Simulation summary

* β-Si₃N₄(0001) with 6.0 OH/nm² and 6.0 NH/nm², band of the rock of CH3 bonded to N (the 3rd highest in wavenumber of 3 such; 6 modes per cell) at the reacting site after the step O-H* + Hf(NMe2)4 → O-Hf(NMe2)3* + HNMe2, slab model with a cell area of 1.5 nm²: rev-vdW-DF2 (remark: such values missed their lab check in r2SCAN+rVV10; the product may have lower forms) intensity-weighted ⟨ν̃_harm⟩ 1047 cm-1
* wurtzite AlN (space group P63mc), Be on Al's site next to Li on Al's site, charge -1, spin 1, about C1 symmetry, nucleus: Al with 4 N at 1.85 to 1.92 Å, 3.09 Å from the atom with the most spin: DD-PBE0 on HSE06 geometries (remark: the sign means little, as η is near 1) ²⁷Al quadrupolar coupling constant 6.52 MHz
* clean (0001)-oriented α-Al₂O₃ surface, surface O atom (bonded to 3 Al, and to S of the adsorbate; level with the adsorbate-free surface's top heavy atom) beside intact adsorbed SF4, adsorbate coverage of 0.73 per nm²: r²SCAN+rVV10 (remark: partly dissociated, with a bond stretched by over 18%; at best metastable, as a reacted form is lower) length of the shortest oxygen–aluminum bond 1.78 angstrom, max. O-Al bond distance 2.08 angstrom, surface–adsorbate O–S bond length 2.04 angstrom
* germanium (space group Fd-3m) with a substitutional titanium concentration of 1.4×10²¹ atoms/cm³ (3.12 at.%), neutral dopants arranged periodically, fixed undoped r2SCAN cell, without spin-orbit interaction, Ec evaluated at L: DFT-r2SCAN (remark: not checked against measurements) conduction valley offset ΔEΓ from the band edge (undoped host) -0.062 eV, Δ(EΓ − Ec) of the Γ conduction valley on doping 0.092 eV, height of the valley at 0.81 of the Γ-to-X distance above the bottom of the conduction band in the pure host 0.346 eV
* ZB GaAs, Sn(Ga)-V(As) pair, charge +1, spin 1/2, about Cs symmetry, nucleus: Ga with 4 As at 2.45 to 2.47 Å, 4.15 Å from the atom with the most spin: r²SCAN on HSE06 geometries (remark: this charge is never the stable one; the isotropic part lacks core polarization; in a test radical the isotropic part was over 25% off the all-electron value) ⁶⁹Ga isotropic hyperfine coupling 138 MHz, dipolar hyperfine coupling T(⁶⁹Ga) (A∥ = A_iso + 2T) 6.11 MHz
* AlP (F-43m) with Zn on 6.25% of the Al sites (1.5×10²¹ cm⁻³), periodic array of neutral dopants, at the undoped r2SCAN lattice: DFT-r2SCAN (remark: the same calculation in HSE06 missed its lab check) change in conductivity effective mass on including SOC (pristine host, rigid-band model, same hole density) 3 %
* isolated slab of 4 cation layers cleaved from bulk brookite TiO₂ parallel to (111), indices for (a, b, c) = (9.2, 5.4, 5.1) Å, 7 H₂O(ads) per 74 Å² on each side: LDA on r²SCAN+rVV10 geometries (remark: not checked against measurements; some molecules are loosely bound and turn easily; sensitive to the arrangement of H) vacuum-level difference ΔE_vac between the two sides (absolute value) 0.02 eV
* amorphous In-Zn oxide (In:Zn = 1:1), Zn atom (bonded to 4 O; 3.15 Å from the defect) at interstitial H (charge -1; as H on metal; nearest metals In at 1.8 Å, Zn at 2.6 Å, In at 3.1 Å, Zn at 3.1 Å and Zn at 3.1 Å): DFT-r2SCAN (remark: such values missed their lab check; a learned potential made the glass; usually not the lowest form at this charge) ⁶⁷Zn C_Q 22.0 MHz, quadrupolar asymmetry 0.53
* polar orthorhombic (Pca21) ZrO2 with S on 1.56% of the anion sites, stress-free, Zr32O63S cell: r²SCAN+rVV10 crystallographic density 6.012 g/cm³, effective polar phonon frequency 303 cm-1
* Ge-I, interstitial vanadium atom, at the measured lattice, charge +1, spin 2, about Td symmetry, nucleus: Ge with 4 Ge at 2.45 Å, 6.33 Å from the atom with the most spin, mean of 24 alike: r²SCAN on HSE06 geometries (remark: a mean over unlike nuclei or directions) site spin magnetisation (Voronoi-cell integration) 0.004 electrons
* ZrSi₂ (space group Cmcm, orthorhombic), Ar interstitial migration, at the rate-limiting saddle point for three-dimensional migration, Ar adjacent to 3 Zr and 7 Si, host Si shifted off the lattice sites, while at equilibrium Ar replaces one Si and pushes it out: DFT-r2SCAN energy ħω of the lower of the two Ar modes transverse to the diffusion path (frozen lattice) 38 meV, vibrational quantum of Ar for the higher of two modes orthogonal to the reaction coordinate (rigid host) 39 meV
* the gas-phase ligand exchange NiCl2 + SiH2Cl2 → NiHCl + SiHCl3: CCSD(T)//ωB97X-D3(BJ) (remark: not checked against measurements; its basis overbinds saddles with such heavy atoms, so the barrier is probably too low) enthalpy of the transition state at 298 K relative to the separated reactants for step 2 of 2 on the triplet pathway 33.1 kJ mol⁻¹
* hexagonal GaN, As(N)-Be(Ga) pair, Cs geometry, charge q = 0: PBEsol at r²SCAN's lattice average distance between the defect Be atom and 3 neighboring N atoms 1.736 angstrom
* TiAl (space group P4/mmm, tetragonal), L1_0 structure, equibiaxial tension in the (001) plane, stress-free along the normal: RPBE (remark: not checked against measurements; in r2SCAN an instability sets in before the peak) ideal biaxial strength (first maximum of the true stress) 8.47 GPa, in-plane equibiaxial strain ΔL/L0 at the stress peak 9 %
* amorphous In-Ga-Zn oxide (In:Ga:Zn = 1:1:4), O atom (bonded to 1 In, 1 Ga and 2 Zn; 3.24 Å from the defect) at an O vacancy holding one H (charge +1; as H on metal; the missing O was bonded to 1 Ga and 2 Zn; nearest metals Ga at 1.8 Å, Zn at 2.1 Å, Zn at 2.8 Å, Zn at 3.2 Å and Zn at 3.3 Å): DFT-r2SCAN (remark: such values missed their lab check; a learned potential made the glass) C_Q (e²qQ/h) of ¹⁷O 1.78 MHz, quadrupolar asymmetry 0.59
* O out-diffusion at the Si/Ti-terminated TiSi(210) surface, axes b < c < a, the most weakly bound atom of an adsorbed layer of 10.3 O atoms/nm² (10 per cell), with the others left on the surface, from its most stable site up to 2.15 Å deep to that on the surface: r²SCAN+rVV10 + harmonic transition-state theory on rescaled rev-vdW-DF2 geometries and vibrations (remark: not checked against measurements) log₁₀ rate constant (s⁻¹) at 200 °C 1.4, log₁₀ rate constant (s⁻¹) at 300 °C 3.5, log₁₀ rate constant (s⁻¹) at 400 °C 4.9